Computed values

transition-state theory on rev-vdW-DF2//r2SCAN+rVV10 run on amorphous Si3N4 with 4.3 NH2 and 4.3 NH per nm², reaction Hhfac → hfac* + H* (by O-H scission, opening one of the surface's Si-N bonds; Hhfac = hexafluoroacetylacetone (enol)), 1.16 nm² cell, gas at 10 Pa (remark: this method missed its lab check on sticking probabilities; its edge-sharing tetrahedra may be unusually reactive; one patch of a glass that a learned potential made; the slab has a lower form; with estimated vibrations) finished: log k (base 10, k in s⁻¹) for the surface reaction from the adsorbed state at 250 °C = 10.8
transition-state theory with Eckart tunneling on ωB97M-V//ωB97X-D3(BJ) run on the gas-phase ligand exchange SiH3N(CH3)2 + Al(CH3)3 → SiH2(CH3)(N(CH3)2) + AlH(CH3)2 (remark: not checked against measurements) finished: log10 of the fraction of collisions leading to reaction at 100 °C (high-pressure limit) = -14.6, log10 of the fraction of collisions leading to reaction at 200 °C (high-pressure limit) = -13.0, log10 of the fraction of collisions leading to reaction at 300 °C (high-pressure limit) = -11.8, log10 of the fraction of collisions leading to reaction at 400 °C (high-pressure limit) = -11.0
DLPNO-CCSD(T)/CBS//B3LYP-D4 plus ωB97M-V/SMD solvation run on aqueous-phase hydrolysis of the Si-O linkage by H₃O⁺ in the Si(OSiH₃)₂(OH)-OSiH₃ cluster representing SiO₂, 3 added explicit waters, c(etchant) = 1 mol/L, along the associative path (remark: this method missed its lab check; probably too high, as the hydronium must stay beside the bond) finished: ΔGRC relative to isolated reactants (T = 25 °C) = 40.0 kJ/mol, G(TS1) − G(separated reactants) for Si–O formation at 25 °C = 93.0 kJ/mol, ΔG for forming the first intermediate, an adduct, from the separate reactants at 25 °C = 91.7 kJ/mol, ΔG(TS3, Si–O cleavage + H transfer) vs. separated reactants at 25 °C = 97.1 kJ/mol, G_rel of the product complex (25 °C, reference: infinitely separated reactants) = 58.4 kJ/mol
PBEsol on HSE06 geometries run on bixbyite In₂O₃ in Ia3̄, missing In atom, charge +1, spin 1, on the In site with 6 O at a mean 2.19 Å, about C1 symmetry, nucleus: O with 1 O at 1.31 Å and 1 In at 2.47 Å, 3.66 Å from the atom with the most spin, mean of 2 alike (remark: a lower, rearranged state exists; the state is in doubt) finished: ¹⁷O isotropic hyperfine coupling constant = -12.0 MHz, electron–nuclear dipolar coupling constant T for ¹⁷O (A∥ = A_iso + 2T) = -37.0 MHz, site spin magnetisation (Voronoi-cell integration) = 0.465 electrons
transition-state theory on ωB97M-V//r2SCAN+rVV10 run on amorphous TiO2 with 4.1 OH per nm², reaction O-H* + MoO2Cl2 → O-MoO2Cl* + HCl at a full inhibitor layer of ethanol (bound by EtOH + OH* → C2H5O* + H2O; 4.1 per nm²), less one molecule per cell,, 1.46 nm² cell, gas at 10 Pa (remark: not checked against measurements; from a constrained structure, not a true saddle; one patch of a glass that a learned potential made; the products lie above the transition state; with estimated vibrations) finished: log10(r_net / s⁻¹) per site at 250 °C, competing reactions neglected = -0.2, log10(r_net / s⁻¹) per site at 400 °C, competing reactions neglected = 0.3, log10(r_net / s⁻¹) per site at 550 °C, competing reactions neglected = 0.4
r2SCAN+rVV10 run on initially bare Cu(111), after adsorbing 18.2 N per nm², 0.66 nm² cell (remark: a rebuilt layer, which a real surface needn't reach) finished: average Bader partial charge on added N with 5-fold Cu coordination and at least one bonded Cu more than 0.6 Å above it = -1.24 e, mean bonded N–Cu interatomic distance for introduced nitrogen (coordinated by 5 Cu, at least one exceeding its height by more than 0.6 Å) = 1.914 angstrom
B2GP-PLYP-D3(BJ)//ωB97X-D3(BJ) run on gaseous ZrFCl, name: chlorofluorozirconium (remark: not checked against measurements; spin-contaminated) finished: EA_vert = 1.11 eV
r2SCAN meta-GGA run on amorphous In-Ga oxide (In:Ga = 1:2), O atom (bonded to 3 Ga; 2.74 Å from the defect) at an O vacancy (charge 0; the missing O was bonded to 2 In and 2 Ga; nearest metals Ga at 1.5 Å, In at 1.9 Å, In at 2.3 Å, Ga at 2.5 Å and Ga at 3.4 Å) (remark: not checked against measurements; a learned potential made the glass; with the core hole its sign may differ) finished: O 1s binding energy shift without final-state effects, relative to the O average in the defect-free film = 0.26 eV, initial-state contribution to the O 1s binding energy shift, referenced to the same atom with no defect present = 0.28 eV
HSE06-D3(BJ)//r2SCAN+rVV10 run on a-SiO₂ with 1.4 free OH/nm², ligand transfer O* + NbCl5 → O-NbCl4* + Cl*, which hands Cl to a top Si atom (originally bonded to 4 O), surface unit cell of 1.45 nm² (remark: not checked against measurements; a higher saddle may lie on the way; a lower path may exist; one patch of a glass that a learned potential made; the site is in a strained three-membered ring; the surface is metastable, as it has a lower form) finished: energy barrier from the adsorbed state = 0.93 eV, saddle-point energy relative to the separated reactants = -0.12 eV, Eb,rev = 1.77 eV, highest overall barrier between any state and a later state on the energy profile = 0.93 eV
r2SCAN+rVV10//rev-vdW-DF2 run on the reaction C2H4* → CH2CH* + H* on Al/Ni-terminated NiAl(110) precovered with 6.4 Al(CH3) per nm², 0.94 nm² cell (remark: the same calculation in rev-vdW-DF2 missed its lab check on clean surfaces' barriers; the layer rearranges into a higher form than its reference, and a lower one may exist; only an estimate, as no saddle converged; it binds differently on the clean surface) finished: ETS(covered) − ETS(clean), both relative to the gas phase = 1.02 eV
r2SCAN+rVV10 run on Si(100)-2×1 with the dangling bond of every dimer atom saturated by one Cl, etch step (*O)(*Si)(*SiCl)SiCl + HCl(g) → (*O)(*SiCl)SiCl2 + *SiH (HCl breaking the Si-Si back bond; O inserted in one of its back bonds), 1.18 nm² supercell (remark: not checked against measurements) finished: adsorption energy ΔE_ads of the unreacted species (more negative = more strongly bound) = -0.16 eV, reaction energy from separated reactants to product = -0.62 eV
ωB97M-V//r2SCAN+rVV10 run on fluorinated monoclinic HfO2(-111), with 18.3 F per nm², reaction Hf* + 4 F* + pyridine(g) → Hf vacancy + HfF4(py)(g) (py = pyridine) at a top Hf atom (originally bonded to already come out onto the surface, 6.3 Å from its site, and has 6 F), in a rebuilt form of the surface, 1.31 nm² cell (remark: not checked against measurements; the surface has many rebuilt forms, and lower ones may exist; the surface is metastable, as it has a lower form) finished: overall reaction energy per removed atom = 1.76 eV
HSE06 on r2SCAN geometries run on amorphous In-Ga-O with In:Ga = 1:5, O atom (bonded to 3 Ga at 1.84 to 1.95 Å) (the higher in coupling of 2 such), melt-quench model no. 2, without defects (remark: such values missed their lab check; a learned potential made the glass) finished: C_Q(¹⁷O) = 5.16 MHz
RPBE//rev-vdW-DF2 run on NbI₅* + SiH₃* → NbI₄* + SiH₃I* on NbSi₂(101̄2) (Si termination) (remark: only an estimate, as no saddle converged) finished: barrier height from the separately adsorbed reactants = 1.16 eV
PBEsol on HSE06 geometries run on HfO2/SiO2 on Si(110), interstitial O (charge -2; 0.8 Å into the amorphous HfO2 from the SiO2/HfO2 interface nearest the channel's lower face; nearest its centre are O at 0.0 Å, Hf at 2.0 Å and Hf at 2.1 Å) in a stack (remark: atoms' shifts narrowly missed their lab check; one small model of the interface; includes a wider rearrangement of the stack) finished: defect-induced initial-state Hf 4f core-level shift for one atom 2.0 Å from the defect center = -0.44 eV, defect-induced initial-state Hf 4f core-level shift for one atom 2.1 Å from the defect center = -0.68 eV, defect-induced initial-state Hf 4f core-level shift for one atom 2.2 Å from the defect center = -0.30 eV, defect-induced initial-state O 1s core-level shift for one atom 2.5 Å from the defect center = -0.87 eV, defect-induced initial-state O 1s core-level shift for one atom 2.6 Å from the defect center = -0.26 eV, defect-induced initial-state O 1s core-level shift for one atom 2.7 Å from the defect center = -0.71 eV
transition-state theory on r2SCAN-D4//PBE0-D3(BJ) run on gas-phase reaction SnCl3(OEt) → SnHCl3 + MeCHO (remark: not checked against measurements) finished: log10 k∞ (s⁻¹) at 200 °C = -7.8, log10 k∞ (s⁻¹) at 300 °C = -4.1, log10 k∞ (s⁻¹) at 400 °C = -1.4
DD-RSH-CAM run on zinc-blende CdS in F-43m, interstitial P (remark: a lower state may be missing; a charge may not be stable; this method missed its lab check) finished: (3+/2+) triple donor level above the valence band = 1.18 eV, (3+/2+) triple donor level below the conduction band = 1.50 eV, (2+/+) double donor level above the valence band = 1.27 eV, (2+/+) double donor level below the conduction band = 1.41 eV
harmonic transition-state theory on rev-vdW-DF2 run on HCOOH* → COOH* + H* on Ir(111) precovered with 11.6 F/nm², 1.03 nm² surface supercell (remark: this method missed its lab check on clean surfaces' barriers) finished: log10 of the forward rate coefficient in s⁻¹ at 200 °C = 4.4, log10 of the forward rate coefficient in s⁻¹ at 300 °C = 5.8, log10 of the forward rate coefficient in s⁻¹ at 400 °C = 6.8, log10 of the reverse reaction rate per site in s⁻¹ at unit coverages and 300 °C = 3.1
r2SCAN+rVV10//rev-vdW-DF2 run on bond scission in MoO(HCl)(NH)Cl₃* to give MoO(NH)Cl₃* and HCl* on a β-Mo₂N(001) slab terminated by Mo and N atoms (remark: the same calculation in rev-vdW-DF2 missed its lab check; may include the slab's own magnetism; no saddle, as the path falls straight to the products) finished: maximum energy along the proposed reaction path, relative to the adsorbed reactant = 0.15 eV
DFT (PBEsol) run on polar orthorhombic ZrO₂ whose cation sites are 3.12% Y and 3.12% Ga, with 1.56% of the O sites vacant to compensate, stress-free, one Zr₃₀YGaO₆₃ SQS, monodomain, 1 = long axis, 3 = polarization direction with fluorite as the nonpolar reference (remark: not checked against measurements) finished: elastic constant C44 = 71 GPa, elastic constant C55 = 70 GPa, elastic constant C66 = 106 GPa
rev-vdW-DF2//r2SCAN+rVV10 run on GaN(0001), with NH2 on three in four of the top Ga atoms and NH3 on the rest, after replacing 8.6 NH2 per nm² by F, reaction NH2(surface) + HF(g) → F(surface) + NH3(g), 1.05 nm² cell (remark: not checked against measurements; the polar slab has an unscreened field) finished: mean differential reaction energy over the range from zero to this coverage = -0.79 eV, average ΔE of reaction over the coverage range from 5.7 per nm² to the present coverage = -0.44 eV
ωB97M-V//ωB97X-D3(BJ) run on gas-phase ion-pair formation e⁻ + AlCl2(Me-amd) → AlCl(Me-amd)⁺ + Cl⁻ + e⁻, Me-amd: N,N'-dimethylacetamidinato (remark: not checked against measurements) finished: minimum energy thermochemically required for the reaction at 0 K = 7.27 eV
HISS run on oxygen atom at a regular site near the amorphous SiO₂/amorphous InGaZnO₄ interface, structural model 2, 0.5 Å into the amorphous SiO2 from interface 2, total charge +1, reaction: O-H → H on another O, sought towards the channel's middle (remark: one path at one site in one model; the start is hardly a minimum; not checked against measurements) finished: Ea,fwd = 0.00 eV, energy difference between final and initial states, E_f − Ei = -0.12 eV
optB88-vdW//r2SCAN+rVV10 run on bare W(110), reaction Mo(cht)(CO)3 → C10H7MoO3* + H* (by C-H scission; Mo(cht)(CO)3 = tricarbonyl(cycloheptatriene)molybdenum) at a full inhibitor layer of acetic acid (bound by AcOH → C2H3O2* + ½ H2; 7.4 per nm²), less one molecule per cell,, 1.48 nm² cell (remark: not checked against measurements; a product has no bond to the surface, and might desorb) finished: ΔEr for forming the adsorbed products from the non-interacting reactants = 0.09 eV